Relaxed structures from a DFT study of SiH3SiHSiH3 adsorbed on Si-terminated IrSi(011) (axes b < a < c) precovered with 2.5 CH2CHCH2 per nm²

They can include metastable forms and reference structures, such as a clean host or a free molecule. Learned potentials proposed many of the starting structures, and made any amorphous part.

A slab (C12H27Ir48Si51), relaxed in rev-vdW-DF2 with the first 48 atoms held:
138
Lattice="13.176 0 0 -5.5698 11.9409 0 0 0 25" pbc="T T F"
Si 6.923 2.416 6
Si -0.296 2.818 6
Si 2.237 5.401 6
Si 8.194 5.803 6
Si -2.449 8.386 6
Si 3.507 8.788 6
Si 6.04 11.371 6
Si -1.179 11.774 6
Ir 0.398 0.6 6.788
Ir 4.62 2.107 6.788
Ir 8.888 3.585 6.788
Ir -0.066 5.092 6.788
Ir 4.201 6.571 6.788
Ir 8.423 8.078 6.788
Ir -0.485 9.556 6.788
Ir 3.737 11.063 6.788
Ir 6.696 0.194 7.05
Ir 10.963 1.672 7.05
Ir 2.009 3.179 7.05
Ir 6.277 4.657 7.05
Ir -2.677 6.164 7.05
Ir 1.59 7.643 7.05
Ir 5.812 9.15 7.05
Ir -3.096 10.628 7.05
Si 2.703 0.961 7.837
Si 8.66 1.364 7.837
Si 11.193 3.947 7.837
Si 3.973 4.349 7.837
Si 6.506 6.932 7.837
Si -0.713 7.334 7.837
Si 1.82 9.917 7.837
Si 7.777 10.319 7.837
Si 12.434 0.724 8.916
Si 5.215 1.126 8.916
Si 7.747 3.709 8.916
Si 0.528 4.111 8.916
Si 3.061 6.694 8.916
Si 9.018 7.096 8.916
Si -1.625 9.68 8.916
Si 4.331 10.082 8.916
Ir 10.131 0.415 9.704
Ir 1.222 1.894 9.704
Ir 5.444 3.401 9.704
Ir 9.712 4.879 9.704
Ir 0.758 6.386 9.704
Ir 5.025 7.864 9.704
Ir -3.929 9.371 9.704
Ir 0.339 10.849 9.704
Ir 7.513 1.487 9.926
Ir -1.362 2.97 9.898
Ir 2.841 4.489 9.898
Ir -1.858 7.461 9.883
Ir 2.416 8.92 9.926
Ir 6.629 10.469 9.883
Ir -2.254 11.929 9.898
Ir 7.117 5.98 9.95
Si 3.482 2.276 10.711
Si 9.543 2.616 10.678
Si -1.137 5.222 10.724
Si 7.288 8.279 10.687
Si 0.12 8.62 10.677
Si 2.621 11.217 10.708
Si -4.558 11.61 10.697
Si 4.753 5.648 10.805
Si 6.06 2.395 11.84
Si 8.532 4.95 11.841
Si 0.134 2.056 11.927
Si 1.447 5.387 11.871
Si 3.917 7.976 11.894
Si -3.33 8.389 11.897
Si -0.773 10.993 11.883
Si 5.178 11.382 11.898
Ir -2.585 6.13 12.438
Ir 10.942 1.764 12.501
Ir 2.17 3.22 12.541
Ir 6.18 4.729 12.466
Ir 5.956 9.15 12.49
Ir -3.129 10.729 12.467
Ir 6.797 0.226 12.589
Ir 8.307 2.739 12.638
Ir 7.939 7.094 12.648
Ir 4.121 1.217 12.703
Ir 1.598 7.701 12.684
Ir -1.047 8.765 12.695
Ir 3.26 10.183 12.68
Ir 7.44 11.76 12.703
Ir -0.555 4.2 12.849
Ir 3.672 5.823 13.227
Si -0.412 6.544 13.251
Si 9.095 0.535 13.548
Si 4.414 3.465 13.477
Si 10.213 3.939 13.543
Si 8.13 9.563 13.518
Si 1.832 0.925 13.624
Si 0.925 9.938 13.57
Si 5.741 6.992 13.658
C 6.862 0.213 14.832
Si 2.654 7.418 14.766
C 8.032 7.354 14.876
H 6.192 1.045 15.088
H 8.782 6.576 15.07
H 12.043 2.365 15.217
H 4.488 3.446 15.176
H 0.805 3.908 15.241
C -0.209 4.298 15.205
H 3.688 8.425 15.202
C 8.488 8.75 15.205
C 8.307 0.492 15.28
C -1.298 3.443 15.301
C 6.636 6.994 15.35
C 0.741 10.792 15.26
Si 3.634 4.866 15.414
H -3.599 8.807 15.366
C 1.823 1.12 15.545
C 10.482 3.916 15.453
H -0.339 10.846 15.48
H -0.334 5.316 15.584
H 2.886 1.272 15.807
H 8.39 1.465 15.79
H 1.292 2.055 15.777
H 6.607 5.973 15.758
H 10.402 4.913 15.906
H 3.144 11.649 15.938
H 9.824 3.196 15.953
H 2.511 4.19 16.122
H 6.224 7.702 16.088
H 7.959 9.2 16.056
H 1.26 10.354 16.127
H -3.731 11.003 16.304
C -4.331 11.919 16.292
H 4.562 5.371 16.477
H -0.092 7.401 16.453
Si 1.369 7.265 16.766
H 12.598 0.878 16.932
C -5.519 11.924 16.908
H 7.272 11.042 17.422
H 1.542 6.015 17.569
H 1.769 8.42 17.628

A slab (C12H27Ir48Si51), relaxed in rev-vdW-DF2 with the first 48 atoms held:
138
Lattice="13.176 0 0 -5.5698 11.9409 0 0 0 25" pbc="T T F"
Si 6.923 2.416 6
Si -0.296 2.818 6
Si 2.237 5.401 6
Si 8.194 5.803 6
Si -2.449 8.386 6
Si 3.507 8.788 6
Si 6.04 11.371 6
Si -1.179 11.774 6
Ir 0.398 0.6 6.788
Ir 4.62 2.107 6.788
Ir 8.888 3.585 6.788
Ir -0.066 5.092 6.788
Ir 4.201 6.571 6.788
Ir 8.423 8.078 6.788
Ir -0.485 9.556 6.788
Ir 3.737 11.063 6.788
Ir 6.696 0.194 7.05
Ir 10.963 1.672 7.05
Ir 2.009 3.179 7.05
Ir 6.277 4.657 7.05
Ir -2.677 6.164 7.05
Ir 1.59 7.643 7.05
Ir 5.812 9.15 7.05
Ir -3.096 10.628 7.05
Si 2.703 0.961 7.837
Si 8.66 1.364 7.837
Si 11.193 3.947 7.837
Si 3.973 4.349 7.837
Si 6.506 6.932 7.837
Si -0.713 7.334 7.837
Si 1.82 9.917 7.837
Si 7.777 10.319 7.837
Si 12.434 0.724 8.916
Si 5.215 1.126 8.916
Si 7.747 3.709 8.916
Si 0.528 4.111 8.916
Si 3.061 6.694 8.916
Si 9.018 7.096 8.916
Si -1.625 9.68 8.916
Si 4.331 10.082 8.916
Ir 10.131 0.415 9.704
Ir 1.222 1.894 9.704
Ir 5.444 3.401 9.704
Ir 9.712 4.879 9.704
Ir 0.758 6.386 9.704
Ir 5.025 7.864 9.704
Ir -3.929 9.371 9.704
Ir 0.339 10.849 9.704
Ir 7.512 1.499 9.92
Ir -1.369 2.962 9.865
Ir 7.127 5.973 9.901
Ir -1.865 7.438 9.93
Ir 2.418 8.926 9.906
Ir 6.645 10.447 9.931
Ir -2.267 11.917 9.894
Ir 2.844 4.513 10.013
Si 9.518 2.65 10.636
Si 3.463 2.278 10.706
Si -1.158 5.218 10.701
Si 4.866 5.64 10.659
Si 0.134 8.602 10.677
Si 2.616 11.224 10.666
Si -4.581 11.623 10.729
Si 7.329 8.204 10.816
Si 8.52 5.066 11.834
Si 3.881 7.983 11.828
Si 0.113 1.985 11.942
Si 6.02 2.42 11.864
Si 1.321 5.343 11.884
Si -3.354 8.345 11.87
Si -0.822 10.942 11.867
Si 5.18 11.312 11.867
Ir 10.906 1.734 12.399
Ir -3.165 10.668 12.444
Ir 6.769 0.197 12.509
Ir 6.226 4.76 12.462
Ir 1.584 7.691 12.536
Ir 4.13 1.194 12.62
Ir 8.284 2.769 12.617
Ir -2.619 6.153 12.629
Ir -1.079 8.696 12.648
Ir 5.945 9.073 12.561
Ir 3.245 10.161 12.625
Ir 2.098 3.131 12.723
Ir -0.582 4.205 12.749
Ir 3.542 5.69 12.725
Ir 7.372 11.663 12.825
Ir 7.975 7.188 13.198
Si 10.273 3.833 13.338
Si 5.542 6.897 13.391
Si 9.021 0.523 13.463
Si 0.909 9.884 13.468
Si 1.868 0.827 13.563
Si 4.399 3.493 13.555
Si -0.342 6.501 13.559
Si 8.272 9.541 13.718
C 2.804 6.179 14.721
C 1.825 7.298 14.691
C 6.833 0.162 14.76
Si 9.674 6.462 14.774
C 12.139 0.124 15.039
H 11.122 0.501 14.958
H 6.125 0.956 15.032
C 2.401 2.876 14.991
H 2.302 5.251 15.001
H 5.46 6.785 15.078
H 2.235 8.213 15.14
C 8.265 0.509 15.209
C 0.444 6.917 15.242
H 5.856 10.067 15.172
C 0.772 10.711 15.175
C 2.085 1.423 15.345
C 3.846 3.275 15.346
Si 7.046 6.341 15.271
C 6.743 10.707 15.264
H -0.322 0.85 15.409
H 1.642 3.564 15.385
H 3.639 6.372 15.408
H 9.339 5.164 15.523
H -0.296 10.728 15.451
H -0.064 7.806 15.644
C 8.013 10.014 15.574
H 8.318 1.509 15.669
H 6.8 4.934 15.695
H 2.938 0.909 15.817
H 4.369 2.489 15.908
H 3.908 4.211 15.919
H -4.363 10.683 15.918
H 3.116 11.71 15.908
H 1.235 1.346 16.035
H 0.479 6.144 16.026
H 1.344 10.267 16.006
H -2.106 9.066 16.147
H 7.876 9.166 16.254
H 7.147 7.189 16.51
Si -2.689 7.756 16.569
H -1.653 6.959 17.293
H 9.38 8.004 17.542

A slab (C12H27Ir48Si51), relaxed in rev-vdW-DF2 with the first 48 atoms held:
138
Lattice="13.176 0 0 -5.5698 11.9409 0 0 0 25" pbc="T T F"
Si 6.923 2.416 6
Si -0.296 2.818 6
Si 2.237 5.401 6
Si 8.194 5.803 6
Si -2.449 8.386 6
Si 3.507 8.788 6
Si 6.04 11.371 6
Si -1.179 11.774 6
Ir 0.398 0.6 6.788
Ir 4.62 2.107 6.788
Ir 8.888 3.585 6.788
Ir -0.066 5.092 6.788
Ir 4.201 6.571 6.788
Ir 8.423 8.078 6.788
Ir -0.485 9.556 6.788
Ir 3.737 11.063 6.788
Ir 6.696 0.194 7.05
Ir 10.963 1.672 7.05
Ir 2.009 3.179 7.05
Ir 6.277 4.657 7.05
Ir -2.677 6.164 7.05
Ir 1.59 7.643 7.05
Ir 5.812 9.15 7.05
Ir -3.096 10.628 7.05
Si 2.703 0.961 7.837
Si 8.66 1.364 7.837
Si 11.193 3.947 7.837
Si 3.973 4.349 7.837
Si 6.506 6.932 7.837
Si -0.713 7.334 7.837
Si 1.82 9.917 7.837
Si 7.777 10.319 7.837
Si 12.434 0.724 8.916
Si 5.215 1.126 8.916
Si 7.747 3.709 8.916
Si 0.528 4.111 8.916
Si 3.061 6.694 8.916
Si 9.018 7.096 8.916
Si -1.625 9.68 8.916
Si 4.331 10.082 8.916
Ir 10.131 0.415 9.704
Ir 1.222 1.894 9.704
Ir 5.444 3.401 9.704
Ir 9.712 4.879 9.704
Ir 0.758 6.386 9.704
Ir 5.025 7.864 9.704
Ir -3.929 9.371 9.704
Ir 0.339 10.849 9.704
Ir 7.521 1.518 9.939
Ir -1.378 2.954 9.895
Ir 2.83 4.474 9.922
Ir -1.866 7.46 9.917
Ir 2.433 8.924 9.873
Ir 6.627 10.447 9.901
Ir -2.253 11.909 9.875
Ir 7.104 5.925 9.958
Si 0.157 8.605 10.648
Si -4.528 11.59 10.65
Si 3.509 2.261 10.698
Si 9.519 2.642 10.728
Si -1.197 5.256 10.695
Si 4.841 5.6 10.711
Si 7.303 8.234 10.698
Si 2.595 11.238 10.676
Si 0.09 2.009 11.889
Si 6.06 2.484 11.916
Si 8.572 5.015 11.934
Si 1.394 5.388 11.876
Si 3.909 7.97 11.876
Si -3.347 8.363 11.885
Si -0.775 10.97 11.897
Si 5.13 11.391 11.861
Ir 1.566 7.701 12.447
Ir -3.124 10.69 12.447
Ir 10.936 1.755 12.519
Ir 2.07 3.169 12.542
Ir 5.882 9.205 12.512
Ir 6.777 0.218 12.571
Ir -2.592 6.171 12.585
Ir -1.061 8.706 12.6
Ir 3.207 10.159 12.608
Ir 7.42 11.699 12.601
Ir 4.123 1.232 12.676
Ir 8.335 2.763 12.749
Ir -0.556 4.226 12.652
Ir 3.666 5.728 12.686
Ir 7.891 7.22 12.695
Ir 6.297 4.719 12.934
Si 9.071 0.508 13.531
Si 1.824 0.849 13.518
Si -0.269 6.513 13.524
Si 8.191 9.513 13.524
Si 0.926 9.817 13.517
Si 4.319 3.465 13.622
Si 10.343 3.891 13.583
Si 5.558 6.992 13.609
C 5.926 9.352 14.727
C 6.888 0.046 14.817
C 2.003 3.072 14.783
C -2.444 6.136 14.836
H 5.312 10.237 14.938
H 1.254 3.838 15.03
H 6.337 0.937 15.141
H 9.904 6.798 15.124
C 8.366 0.1 15.238
C 1.557 1.67 15.199
C -1.072 6.68 15.236
C 5.285 8.054 15.184
C 7.368 9.558 15.229
C 0.642 10.674 15.19
C 3.394 3.464 15.283
C 10.493 4.697 15.287
Si 6.805 4.796 15.285
H 4.191 8.156 15.284
H -0.449 10.788 15.3
H 0.482 1.633 15.438
H 7.829 5.884 15.532
H -1.107 7.753 15.491
H 3.154 11.055 15.576
H 3.366 4.49 15.677
H 7.499 10.53 15.73
H -1.837 4.276 15.855
H 9.593 4.614 15.906
H 7.7 8.756 15.906
H 8.56 0.823 16.039
H 2.128 1.257 16.045
H 3.786 2.791 16.062
H -0.611 6.128 16.071
H 5.699 7.705 16.14
H 1.055 10.197 16.093
H 8.986 2.61 16.608
H 4.022 6.126 16.748
Si 7.624 3.185 16.81
H 6.66 2.067 17.054
Si 5.299 5.412 17.059
H 4.923 4.2 17.855
H 6.097 6.298 17.968
H 7.707 3.977 18.083

A slab (C12H27Ir48Si51), relaxed in rev-vdW-DF2 with the first 48 atoms held:
138
Lattice="13.176 0 0 -5.5698 11.9409 0 0 0 25" pbc="T T F"
Si 6.923 2.416 6
Si -0.296 2.818 6
Si 2.237 5.401 6
Si 8.194 5.803 6
Si -2.449 8.386 6
Si 3.507 8.788 6
Si 6.04 11.371 6
Si -1.179 11.774 6
Ir 0.398 0.6 6.788
Ir 4.62 2.107 6.788
Ir 8.888 3.585 6.788
Ir -0.066 5.092 6.788
Ir 4.201 6.571 6.788
Ir 8.423 8.078 6.788
Ir -0.485 9.556 6.788
Ir 3.737 11.063 6.788
Ir 6.696 0.194 7.05
Ir 10.963 1.672 7.05
Ir 2.009 3.179 7.05
Ir 6.277 4.657 7.05
Ir -2.677 6.164 7.05
Ir 1.59 7.643 7.05
Ir 5.812 9.15 7.05
Ir -3.096 10.628 7.05
Si 2.703 0.961 7.837
Si 8.66 1.364 7.837
Si 11.193 3.947 7.837
Si 3.973 4.349 7.837
Si 6.506 6.932 7.837
Si -0.713 7.334 7.837
Si 1.82 9.917 7.837
Si 7.777 10.319 7.837
Si 12.434 0.724 8.916
Si 5.215 1.126 8.916
Si 7.747 3.709 8.916
Si 0.528 4.111 8.916
Si 3.061 6.694 8.916
Si 9.018 7.096 8.916
Si -1.625 9.68 8.916
Si 4.331 10.082 8.916
Ir 10.131 0.415 9.704
Ir 1.222 1.894 9.704
Ir 5.444 3.401 9.704
Ir 9.712 4.879 9.704
Ir 0.758 6.386 9.704
Ir 5.025 7.864 9.704
Ir -3.929 9.371 9.704
Ir 0.339 10.849 9.704
Ir 7.517 1.488 9.925
Ir -1.365 2.965 9.879
Ir 2.843 4.489 9.897
Ir -1.854 7.462 9.88
Ir 2.417 8.92 9.924
Ir 6.642 10.485 9.91
Ir -2.26 11.927 9.898
Ir 7.119 5.984 9.951
Si 3.485 2.27 10.703
Si 9.546 2.62 10.67
Si -1.131 5.211 10.716
Si 7.27 8.288 10.695
Si 0.123 8.62 10.674
Si 2.631 11.213 10.705
Si 4.754 5.649 10.801
Si -4.585 11.628 10.756
Si 6.067 2.397 11.833
Si 8.535 4.941 11.834
Si 0.124 2.016 11.943
Si 1.452 5.387 11.864
Si 3.936 7.973 11.894
Si -3.32 8.381 11.872
Si -0.775 10.989 11.875
Si 5.219 11.38 11.91
Ir -2.579 6.129 12.412
Ir 10.931 1.784 12.478
Ir 2.175 3.219 12.524
Ir 6.184 4.732 12.466
Ir 5.961 9.135 12.535
Ir -3.128 10.729 12.465
Ir 6.802 0.218 12.579
Ir 8.304 2.74 12.635
Ir 7.939 7.074 12.635
Ir 4.141 1.216 12.71
Ir 1.606 7.704 12.681
Ir -1.046 8.765 12.693
Ir 3.28 10.183 12.677
Ir -0.55 4.199 12.842
Ir 7.453 11.723 12.949
Ir 3.666 5.812 13.227
Si -0.408 6.545 13.217
Si 9.075 0.538 13.523
Si 4.425 3.465 13.466
Si 10.219 3.947 13.534
Si 8.19 9.471 13.506
Si 1.912 0.991 13.596
Si 0.934 9.936 13.562
Si 5.743 6.966 13.665
C 6.871 0.209 14.828
Si 2.672 7.424 14.756
C 8.048 7.259 14.855
H 8.76 6.447 15.048
C 12.083 0.006 15.062
H 11.541 0.949 15.1
H 6.194 1.034 15.085
H 4.49 3.432 15.167
C -0.258 4.576 15.201
H 3.717 8.43 15.176
C 8.568 8.634 15.19
H 5.905 11.054 15.229
C 8.316 0.502 15.27
H 0.771 4.237 15.3
H -3.511 8.65 15.302
C 0.764 10.783 15.257
C -5.284 11.879 15.285
C 1.295 1.04 15.409
H -1.067 2.626 15.423
C -1.308 3.686 15.377
Si 3.615 4.835 15.404
C 6.643 6.957 15.351
C 10.443 4.065 15.454
H -0.436 5.619 15.492
H -0.313 10.829 15.492
H 0.862 2.026 15.62
H -4.888 10.91 15.581
H 8.394 1.481 15.769
H 10.273 5.081 15.833
H 6.584 5.948 15.785
H 3.156 11.667 15.936
H 9.821 3.335 15.986
H 2.496 4.125 16.091
H 6.265 7.693 16.079
H 8.102 9.052 16.098
H 1.297 10.345 16.115
H 2.067 0.815 16.159
H 4.519 5.342 16.488
H 0.001 7.612 16.551
Si 1.447 7.296 16.796
H 1.502 5.989 17.522
H 2.004 8.347 17.703

A slab (C12H27Ir48Si51), relaxed in rev-vdW-DF2 with the first 48 atoms held:
138
Lattice="13.176 0 0 -5.5698 11.9409 0 0 0 25" pbc="T T F"
Si 6.923 2.416 6
Si -0.296 2.818 6
Si 2.237 5.401 6
Si 8.194 5.803 6
Si -2.449 8.386 6
Si 3.507 8.788 6
Si 6.04 11.371 6
Si -1.179 11.774 6
Ir 0.398 0.6 6.788
Ir 4.62 2.107 6.788
Ir 8.888 3.585 6.788
Ir -0.066 5.092 6.788
Ir 4.201 6.571 6.788
Ir 8.423 8.078 6.788
Ir -0.485 9.556 6.788
Ir 3.737 11.063 6.788
Ir 6.696 0.194 7.05
Ir 10.963 1.672 7.05
Ir 2.009 3.179 7.05
Ir 6.277 4.657 7.05
Ir -2.677 6.164 7.05
Ir 1.59 7.643 7.05
Ir 5.812 9.15 7.05
Ir -3.096 10.628 7.05
Si 2.703 0.961 7.837
Si 8.66 1.364 7.837
Si 11.193 3.947 7.837
Si 3.973 4.349 7.837
Si 6.506 6.932 7.837
Si -0.713 7.334 7.837
Si 1.82 9.917 7.837
Si 7.777 10.319 7.837
Si 12.434 0.724 8.916
Si 5.215 1.126 8.916
Si 7.747 3.709 8.916
Si 0.528 4.111 8.916
Si 3.061 6.694 8.916
Si 9.018 7.096 8.916
Si -1.625 9.68 8.916
Si 4.331 10.082 8.916
Ir 10.131 0.415 9.704
Ir 1.222 1.894 9.704
Ir 5.444 3.401 9.704
Ir 9.712 4.879 9.704
Ir 0.758 6.386 9.704
Ir 5.025 7.864 9.704
Ir -3.929 9.371 9.704
Ir 0.339 10.849 9.704
Ir 7.515 1.486 9.918
Ir -1.369 2.955 9.876
Ir 2.845 4.493 9.895
Ir -1.861 7.465 9.868
Ir 2.416 8.92 9.922
Ir 6.644 10.486 9.918
Ir -2.26 11.921 9.895
Ir 7.122 5.979 9.954
Si 3.494 2.266 10.684
Si 9.535 2.628 10.668
Si -1.16 5.237 10.662
Si 7.271 8.282 10.7
Si 0.116 8.618 10.679
Si 2.628 11.214 10.7
Si 4.766 5.644 10.799
Si -4.573 11.615 10.753
Si 6.069 2.398 11.835
Si 0.117 1.98 11.924
Si 8.559 4.939 11.88
Si 1.451 5.401 11.858
Si 3.929 7.972 11.894
Si -3.322 8.381 11.89
Si -0.784 10.96 11.883
Si 5.215 11.367 11.916
Ir -2.573 6.138 12.396
Ir 10.919 1.775 12.462
Ir 2.153 3.212 12.479
Ir 6.186 4.725 12.488
Ir 5.948 9.128 12.537
Ir -3.13 10.721 12.476
Ir 6.784 0.209 12.561
Ir 8.304 2.738 12.634
Ir 4.133 1.213 12.688
Ir -0.542 4.187 12.674
Ir 7.931 7.079 12.651
Ir 1.603 7.7 12.659
Ir -1.043 8.725 12.704
Ir 3.27 10.184 12.674
Ir 7.446 11.713 12.94
Ir 3.652 5.796 13.186
Si -0.398 6.466 13.302
Si 9.056 0.535 13.524
Si 4.404 3.455 13.46
Si 8.178 9.471 13.523
Si 1.913 0.991 13.582
Si 10.312 3.911 13.561
Si 0.93 9.917 13.555
Si 5.725 6.957 13.664
Si 2.585 7.315 14.749
C 6.825 0.205 14.806
C 8.003 7.274 14.883
C 12.079 0.153 15.03
H 11.653 1.155 15.046
H 6.109 0.999 15.055
H 8.713 6.463 15.075
H 4.324 3.393 15.159
C 8.528 8.646 15.216
C 0.775 10.762 15.246
H 5.824 11.262 15.212
C 8.248 0.566 15.254
Si 3.408 4.783 15.345
H -3.553 8.652 15.346
C -5.302 11.938 15.279
C 1.277 1.098 15.378
C 6.592 6.974 15.365
H 3.546 8.294 15.37
H 0.811 2.085 15.521
C 10.119 4.23 15.462
H -0.292 10.772 15.526
H 9.032 4.313 15.641
H -4.947 10.964 15.612
H 8.279 1.582 15.676
H 10.582 5.211 15.661
H 6.523 5.971 15.817
H -0.11 6.059 15.841
H 2.19 4.11 15.892
H 3.095 11.798 15.988
H 6.2 7.724 16.071
H 8.051 9.08 16.11
H 1.356 10.334 16.077
H 2.035 0.92 16.154
C 10.722 3.173 16.317
H 10.182 2.222 16.362
Si 1.004 6.867 16.45
H 4.24 5.258 16.501
H 0.419 8.184 16.854
C -1.312 3.284 17.007
H -0.729 4.208 17.007
H -0.927 2.453 17.6
H 1.484 6.17 17.684

A slab (C12H20Ir48Si48), relaxed in rev-vdW-DF2 with the first 48 atoms held:
128
Lattice="13.176 0 0 -5.5698 11.9409 0 0 0 25" pbc="T T F"
Si 6.923 2.416 6
Si -0.296 2.818 6
Si 2.237 5.401 6
Si 8.194 5.803 6
Si -2.449 8.386 6
Si 3.507 8.788 6
Si 6.04 11.371 6
Si -1.179 11.774 6
Ir 0.398 0.6 6.788
Ir 4.62 2.107 6.788
Ir 8.888 3.585 6.788
Ir -0.066 5.092 6.788
Ir 4.201 6.571 6.788
Ir 8.423 8.078 6.788
Ir -0.485 9.556 6.788
Ir 3.737 11.063 6.788
Ir 6.696 0.194 7.05
Ir 10.963 1.672 7.05
Ir 2.009 3.179 7.05
Ir 6.277 4.657 7.05
Ir -2.677 6.164 7.05
Ir 1.59 7.643 7.05
Ir 5.812 9.15 7.05
Ir -3.096 10.628 7.05
Si 2.703 0.961 7.837
Si 8.66 1.364 7.837
Si 11.193 3.947 7.837
Si 3.973 4.349 7.837
Si 6.506 6.932 7.837
Si -0.713 7.334 7.837
Si 1.82 9.917 7.837
Si 7.777 10.319 7.837
Si 12.434 0.724 8.916
Si 5.215 1.126 8.916
Si 7.747 3.709 8.916
Si 0.528 4.111 8.916
Si 3.061 6.694 8.916
Si 9.018 7.096 8.916
Si -1.625 9.68 8.916
Si 4.331 10.082 8.916
Ir 10.131 0.415 9.704
Ir 1.222 1.894 9.704
Ir 5.444 3.401 9.704
Ir 9.712 4.879 9.704
Ir 0.758 6.386 9.704
Ir 5.025 7.864 9.704
Ir -3.929 9.371 9.704
Ir 0.339 10.849 9.704
Ir 7.511 1.49 9.92
Ir -1.367 2.962 9.88
Ir 2.83 4.484 9.88
Ir 7.133 5.973 9.946
Ir -1.861 7.469 9.878
Ir 2.424 8.927 9.895
Ir 6.635 10.481 9.896
Ir -2.263 11.918 9.895
Si 3.506 2.256 10.682
Si 9.541 2.626 10.67
Si -1.165 5.241 10.693
Si 4.8 5.634 10.711
Si 7.281 8.278 10.682
Si 0.132 8.607 10.704
Si 2.623 11.217 10.699
Si -4.585 11.61 10.763
Si 0.102 1.994 11.931
Si 6.074 2.387 11.852
Si 8.593 4.952 11.893
Si 1.401 5.399 11.883
Si 3.894 7.984 11.913
Si -3.341 8.386 11.903
Si -0.787 10.965 11.903
Si 5.209 11.384 11.912
Ir -2.561 6.163 12.44
Ir 10.92 1.781 12.484
Ir 2.146 3.198 12.457
Ir 6.223 4.704 12.461
Ir 1.544 7.725 12.524
Ir 5.938 9.142 12.476
Ir -3.145 10.731 12.493
Ir 6.79 0.198 12.574
Ir 8.321 2.74 12.634
Ir 4.141 1.223 12.705
Ir -0.553 4.199 12.714
Ir 7.899 7.08 12.658
Ir -1.072 8.746 12.704
Ir 3.266 10.183 12.667
Ir 3.655 5.774 12.762
Ir 7.436 11.724 12.953
Si 4.356 3.517 13.396
Si -0.352 6.499 13.37
Si 9.054 0.534 13.533
Si 8.141 9.473 13.525
Si 1.906 0.997 13.57
Si 10.303 3.925 13.577
Si 5.621 6.935 13.567
Si 0.955 9.87 13.561
C 6.847 0.166 14.824
C 7.844 7.281 14.882
C 12.085 0.18 15.056
H 6.135 0.96 15.078
H 11.658 1.183 15.065
H 8.517 6.447 15.112
C 8.402 8.639 15.231
H 5.829 11.292 15.247
C 0.275 0.022 15.293
C 8.276 0.521 15.271
C 6.403 7.018 15.306
C 0.794 10.719 15.25
C 1.291 1.12 15.368
H -3.686 8.605 15.407
H 0.835 2.112 15.508
C 10.064 4.265 15.468
H -0.275 10.729 15.521
H 10.398 5.303 15.629
H -4.94 10.99 15.628
H 8.315 1.524 15.727
H 8.98 4.208 15.666
H 6.292 6.041 15.804
H 5.985 7.811 15.946
H 3.131 11.732 15.977
H 2.062 0.943 16.131
H 7.905 9.097 16.101
H 1.37 10.277 16.079
C 10.828 3.323 16.328
H 10.392 2.326 16.461
H -0.7 4.573 16.819
C -1.176 3.594 16.916
H -0.659 2.847 17.52
